Computed values

When a short-circuited Rh(111)/Hf₀.₅Zr₀.₅O₂(111)/Rh(111) capacitor with the film in the ferroelectric Pca2_1 phase (6 cation planes thick, ordered alloy, fcc Rh strained to fit the film, abrupt single-domain model, polarization counted from cubic fluorite, with 1/2 O removed for each outermost cation at its top interface) is calculated with RPBE on r2SCAN+rVV10 geometries (remark: not checked against measurements; such voltages were far off in lab checks, mostly with the wrong sign), the built-in voltage (top electron barrier minus bottom, at zero displacement field) is -0.21 V.

We ran TASK on r2SCAN+rVV10 geometries on a shorted metal-ferroelectric-metal structure of Pca2_1 HfO₂(111) with Ru(0001) as top and bottom electrodes (6 cation planes thick, hcp Ru strained to fit the film, abrupt single-domain model, polarization counted from cubic fluorite, with 1/2 F added for each outermost cation at its top interface) (remark: not checked against measurements; such voltages were far off in lab checks, mostly with the wrong sign) and found that its built-in voltage (top electron barrier minus bottom, at zero displacement field) is 0.17 V.

When a shorted metal-ferroelectric-metal structure of Pca2_1 Hf₀.₅Zr₀.₅O₂(001) with Mo(110) as top and bottom electrodes (8 cation planes thick, ordered alloy, bcc Mo strained to fit the film, abrupt single-domain model, polarization counted from cubic fluorite, with Ta in place of the metal of the electrode's first plane at its top interface) is calculated with LDA on r2SCAN+rVV10 geometries (remark: not checked against measurements; such voltages were far off in lab checks, mostly with the wrong sign), the built-in voltage (top electron barrier minus bottom, at zero displacement field) is -0.24 V.

When a shorted capacitor of polar (Pca21) Hf0.5Zr0.5O2 (111) between Pt(111) electrodes (6 cation planes thick, ordered alloy, fcc Pt strained to fit the film, abrupt single-domain model, polarization counted from cubic fluorite, with 1 O added for each outermost cation at its top interface) is calculated with TASK on r2SCAN+rVV10 geometries (remark: not checked against measurements; an electrode reconstructed; such voltages were far off in lab checks, mostly with the wrong sign), the built-in voltage (top electron barrier minus bottom, at zero displacement field) is 0.79 V.

When a shorted capacitor of polar (Pca21) Hf0.5Zr0.5O2 (111) between Ru(0001) electrodes (6 cation planes thick, ordered alloy, hcp Ru strained to fit the film, abrupt single-domain model, polarization counted from cubic fluorite, with Nb in place of the metal of the electrode's first plane at its top interface) is calculated with RPBE on r2SCAN+rVV10 geometries (remark: not checked against measurements; such voltages were far off in lab checks, mostly with the wrong sign), the built-in voltage (top electron barrier minus bottom, at zero displacement field) is -0.66 V.

When a shorted capacitor of wurtzite AlN (0001) between Pt(111) electrodes (8 cation planes thick, fcc Pt strained to fit the film, abrupt single-domain model, with 1/3 N added for each outermost cation at its top interface) is calculated with LDA on r2SCAN+rVV10 geometries (remark: not checked against measurements; an electrode reconstructed; such voltages were far off in lab checks, mostly with the wrong sign), the built-in voltage (top electron barrier minus bottom, at zero displacement field) is -0.64 V.

We ran r2SCAN+rVV10 on a shorted capacitor of tetragonal (P4mm) PbTiO3 (001) between Ru-ended RuAl(001) electrodes (16 cation planes thick, ending in TiO2 below and PbO above, CsCl-type RuAl strained to fit the film, abrupt single-domain model) (remark: not checked against measurements; the electrode is strained by up to 8.0%; carriers spilled into the film in r2SCAN+rVV10, so barriers and fields reflect a pinned band edge, not the interface; such voltages were far off in lab checks, mostly with the wrong sign) and found that its built-in voltage (top electron barrier minus bottom, at zero displacement field) is 0.17 V.

We ran RPBE on r2SCAN+rVV10 geometries on a shorted capacitor of tetragonal (P4mm) PbTiO3 (001) between VN(001) electrodes (16 cation planes thick, ending in TiO2 below and PbO above, rock-salt VN strained to fit the film, abrupt single-domain model) (remark: not checked against measurements; the electrode is strained by up to 5.3%; sensitive to spin; carriers spilled into the film in r2SCAN+rVV10, so barriers and fields reflect a pinned band edge, not the interface; electrons in the film probably pin an interface's barrier; sensitive to the k-mesh; such voltages were far off in lab checks, mostly with the wrong sign) and found that its built-in voltage (top electron barrier minus bottom, at zero displacement field) is -0.04 V.

When a shorted metal-ferroelectric-metal structure of Pca2_1 ZrO₂(111) with Ru(0001) as top and bottom electrodes (6 cation planes thick, hcp Ru strained to fit the film, abrupt single-domain model, polarization counted from cubic fluorite, with 1/2 F added for each outermost cation at its top interface) is calculated with RPBE on r2SCAN+rVV10 geometries (remark: not checked against measurements; rough, as the potential in the film isn't linear; such voltages were far off in lab checks, mostly with the wrong sign), the built-in voltage (top electron barrier minus bottom, at zero displacement field) is -0.03 V.

When a capacitor at V = 0 (film: wurtzite Al₀.₆₇Sc₀.₃₃N (0001), both electrodes: TiN (111) with Ti termination) (8 cation planes thick, ordered alloy with zigzag chains of the rarer cation, rock-salt TiN strained to fit the film, abrupt single-domain model, with Mo in place of the metal of the electrode's first plane at its top interface) is calculated with PBEsol on r2SCAN+rVV10 geometries (remark: not checked against measurements; the electrode is strained by up to 5.6%; an electrode reconstructed; such voltages were far off in lab checks, mostly with the wrong sign), the built-in voltage (top electron barrier minus bottom, at zero displacement field) is 0.07 V.

When a shorted capacitor of polar (Pca21) Hf0.5Zr0.5O2 (001) between Ti-ended TiN(111) electrodes (8 cation planes thick, ordered alloy, rock-salt TiN strained to fit the film, abrupt single-domain model, polarization counted from cubic fluorite, with Zr in place of all the outermost cations at its top interface) is calculated with RPBE on r2SCAN+rVV10 geometries (remark: not checked against measurements; electrons in the film probably pin an interface's barrier; such voltages were far off in lab checks, mostly with the wrong sign), the built-in voltage (top electron barrier minus bottom, at zero displacement field) is 0.07 V.

When a shorted capacitor of wurtzite AlN (0001) between Ru(0001) electrodes (8 cation planes thick, hcp Ru strained to fit the film, abrupt single-domain model, with 1 N added for each outermost cation at its top interface) is calculated with TASK on r2SCAN+rVV10 geometries (remark: not checked against measurements; such voltages were far off in lab checks, mostly with the wrong sign), the built-in voltage (top electron barrier minus bottom, at zero displacement field) is 0.15 V.

When a tetragonal P4mm PbZr₀.₅Ti₀.₅O₃(001) slab between two TiN(001) contacts held at the same potential (16 cation planes thick, ending in (Zr,Ti)O2 below and PbO above, ordered alloy, rock-salt TiN strained to fit the film, abrupt single-domain model) is calculated with RPBE on r2SCAN+rVV10 geometries (remark: not checked against measurements; the electrode is strained by up to 5.5%; sensitive to spin; a band edge may be pinned at the Fermi level; carriers spilled into the film in r2SCAN+rVV10, so barriers and fields reflect a pinned band edge, not the interface; electrons in the film probably pin an interface's barrier; such voltages were far off in lab checks, mostly with the wrong sign), the built-in voltage (top electron barrier minus bottom, at zero displacement field) is 0.15 V.

When a shorted metal-ferroelectric-metal structure of Pca2_1 HfO₂(001) with Mo(110) as top and bottom electrodes (8 cation planes thick, bcc Mo strained to fit the film, abrupt single-domain model, polarization counted from cubic fluorite, with 1/2 O added for each outermost cation at its top interface) is calculated with r2SCAN+rVV10 (remark: not checked against measurements; such voltages were far off in lab checks, mostly with the wrong sign), the built-in voltage (top electron barrier minus bottom, at zero displacement field) is -0.38 V.

We ran TASK on r2SCAN+rVV10 geometries on a short-circuited Ir(111)/Hf₀.₅Zr₀.₅O₂(111)/Ir(111) capacitor with the film in the ferroelectric Pca2_1 phase (6 cation planes thick, ordered alloy, fcc Ir strained to fit the film, abrupt single-domain model, polarization counted from cubic fluorite, with 1 O removed for each outermost cation at its top interface) (remark: not checked against measurements; such voltages were far off in lab checks, mostly with the wrong sign) and found that its built-in voltage (top electron barrier minus bottom, at zero displacement field) is -0.77 V.

We ran r2SCAN+rVV10 on a shorted metal-ferroelectric-metal structure of Pca2_1 Hf₀.₅Zr₀.₅O₂(001) with W(110) as top and bottom electrodes (8 cation planes thick, ordered alloy, bcc W strained to fit the film, abrupt single-domain model, polarization counted from cubic fluorite, with Ti in place of the metal of the electrode's first plane at its top interface) (remark: not checked against measurements; a band edge is near the Fermi level in r2SCAN+rVV10, so carriers may spill into the film; electrons in the film probably pin an interface's barrier; such voltages were far off in lab checks, mostly with the wrong sign) and found that its built-in voltage (top electron barrier minus bottom, at zero displacement field) is -1.01 V.